DFT results

[DFT-LDA] Be2Ta in No. 191: energy of formation = -0.2 eV per atom
[r²SCAN] ordered Mg0.75Zn0.25O in No. 44: energy of formation = -2.6 eV per atom
[r²SCAN] CdSbO2Cl in No. 11: energy of formation = -1.4 eV per atom
[r²SCAN] Be4SiC3N8 in No. 5: energy of formation = -0.5 eV per atom
[MACE-MPA-0 (machine-learned potential)] Ag3CuAl4 in No. 123: energy of formation = -0.1 eV per atom
[r²SCAN] HfTi2Ag3 in No. 123: energy of formation = 0.1 eV per atom
[optB88-vdW] BaLa2Se3 in No. 164: energy of formation = -2.2 eV per atom
[r2SCAN+rVV10] TiWN2 in No. 59 (remark: doubtful: it includes the strain energy of another functional's geometry): energy of formation = -1.2 eV per atom
[r²SCAN] NbZrTa2Si2 in No. 42: energy of formation = -0.7 eV per atom
[GGA-PBEsol] TaTiC in Pmmn: energy of formation = -0.6 eV per atom
[MS1] Nb4C3 in No. 139 (remark: doubtful: it includes the strain energy of another functional's geometry): energy of formation = -0.5 eV per atom
[HSE] NbWTi2Si4 in No. 25 (remark: doubtful: it includes the strain energy of another functional's geometry): energy of formation = -0.3 eV per atom
[N12] Al3As2P in No. 44: energy of formation = -0.4 eV per atom
[BEEF-vdW] NaSbTe2 in No. 99: energy of formation = -0.4 eV per atom
[PET-OMAD-S (machine-learned potential)] TaRhPt in No. 44: energy of formation = -0.6 eV per atom
[SevenNet-l3i5 (machine-learned potential)] Pb2Sn2S3Se in No. 8: energy of formation = -0.5 eV per atom
[SevenNet-l3i5 (machine-learned potential)] Cs2SnTeO6 in R3: energy of formation = -1.5 eV per atom
[PET-OMAD-S+D3(BJ) (machine-learned potential)] YSc4GaN6 in Pmmm: energy of formation = -1.8 eV per atom
[GGA-PBEsol] NbCdGa2 in No. 123: energy of formation = -0.1 eV per atom
[MS-PBEl] Ag2CdSiS4 in Pmn21 (remark: doubtful: it includes the strain energy of another functional's geometry): energy of formation = -0.4 eV per atom
[GGA-PBEsol] NiPt3Cu8 in No. 164: energy of formation = -0.1 eV per atom
[r2SCAN+D3(BJ)] Na2AgAsTe4 in No. 82: energy of formation = -0.4 eV per atom
[SevenNet-0 (machine-learned potential)] zinc silicate in No. 65: energy of formation = -1.8 eV per atom [observed: Zn2SiO4 (R-3): formation enthalpy = -1636.7 kJ/mol (298 K)]
[LAK] D022 niobium trialuminide (remark: doubtful: it includes the strain energy of another functional's geometry): energy of formation = -0.5 eV per atom